| formula | symmetry | theory | volume [Å³ per atom] |
|---|---|---|---|
| Ti3VC2Sb2 | P3m1 | PET-OMAD-S (machine-learned potential) | 14.1 |
| La2Ni3Ge | P-6m2 | GGA-PBEsol | 19.4 |